Simulation summary

compound & space group & system & method & remark & result \\
\hline
GaN (gallium nitride) & - & scandium-vacancy pair ($\mathrm{Sc_{Ga}}$–$\mathrm{Va_{Ga}}$), charge -2, spin 1/2, about C1 symmetry, nucleus: Ga with 4 N at 1.92 to 1.95 Å, 1.93 Å from the atom with the most spin & r2SCAN on HSE06 geometries & - & quadrupole coupling eQVzz/h of ⁶⁹Ga -13.5 MHz; net spin on the atom (in its Voronoi cell) -0.005 electrons \\
β-Ga2O3 & C2/m & Ge on Ga's site next to Mg on Ga's site, charge +1, spin 1/2, on the Ga site with 4 O at a mean 1.84 Å and the Ga site with 6 O at a mean 2.00 Å, about C1 symmetry, nucleus: Ga with 4 O at 1.82 to 1.91 Å, 3.25 Å from the atom with the most spin & r2SCAN on HSE06 geometries & the sign means little, as η is near 1 & quadrupole coupling eQVzz/h of ⁶⁹Ga 24.2 MHz \\